DFT results

According to r²SCAN+rVV10, PbCl2-type SnCl2 has a calculated E_gap of 2.95 eV. In experiments on SnCl2 (Pnma), the band gap is 3.9 eV.

According to HSE06 hybrid DFT, Cs2CeBr6 [P-31m] has a calculated E_gap of 2.63 eV.

At the r²SCANh level, LiInSi2As4 [I-4] shows a calculated E_gap of 1.81 eV.

According to HSE06 hybrid DFT, CsGa(SeO3)2 [R-3m] has a calculated E_gap of 5.44 eV.

At the DFT (PBEsol) level, RbBiTi2O6 [R3] shows a calculated E_gap of 2.59 eV.

At the GW (G₀W₀@r²SCAN) level, RaSrAs2 [P-62m] (start: r²SCAN) shows a calculated E_gap of 1.17 eV.

At the HSE06 hybrid DFT level, Sr2SiP4 [I-42d] shows a calculated E_gap of 1.44 eV.

At the HSE06 hybrid DFT level, RbPN2 [Cmce] shows a calculated E_gap of 4.60 eV.

At the r²SCAN+rVV10 level, NaScO2 [C2/c] shows a calculated E_gap of 4.39 eV.

At the r²SCAN+rVV10 level, ThSi2-type BaGe2 shows a calculated E_gap of 0.00 eV. Experimentally, BaGe2 (orthorhombic, Pnma) has a band gap of 1.0 eV.

According to DD-r²SCANH with spin-orbit coupling, double perovskite LiSr2ReO6 [Fm-3m] has a calculated E_gap of 3.82 eV.

At the HSE06 hybrid DFT level, LuScW2N6 [C2/c] shows a calculated E_gap of 3.11 eV.

At the r2SCAN meta-GGA level, Ti2InN [R-3m] shows a calculated E_gap of 0.00 eV. Measurements on Ti2InN (Cr2AlC type, P63/mmc) find a band gap of 0 eV (a metal, no gap).

According to r²SCAN+D4, TiO(SO4) [P4/n] has a calculated E_gap of 3.63 eV.

According to DFT (PBEsol), TiGeO4 [P2_12_12] has a calculated E_gap of 2.15 eV.

According to HSE06 hybrid DFT, CsCaBr3 [P6_3/mmc] has a calculated E_gap of 5.49 eV.

At the r2SCAN meta-GGA level, RbCaRhH6 [F-43m] shows a calculated E_gap of 3.21 eV.

According to HSE06 hybrid DFT, ordered CaZr0.25Ti0.75O3 [R3] has a calculated E_gap of 4.65 eV.

At the HSE06 hybrid DFT level, ordered Ge0.5Si0.5 [P6_3mc] shows a calculated E_gap of 1.05 eV. In the lab, Ge0.5Si0.5 (alloy, amorphous) shows an optical gap of 1.43 eV (film, hydrogenated a-Si,Ge:H, about 50 at.% Ge, magnetron sputtered, Tauc plot).

At the HSE06 hybrid DFT level, NaAsF6 [R3] shows a calculated E_gap of 8.23 eV.

According to HSE06 hybrid DFT, Cd4Te6O13Cl6 [P-1] has a calculated E_gap of 4.65 eV.

At the HSE06 hybrid DFT level, LaSbS3 [Pna2_1] shows a calculated E_gap of 1.88 eV.

At the HSE06 hybrid DFT level, BaZr2SnO6 [R3m] shows a calculated E_gap of 3.91 eV.

At the HSE06 hybrid DFT level, K4SCl2 [R-3m] shows a calculated E_gap of 3.58 eV.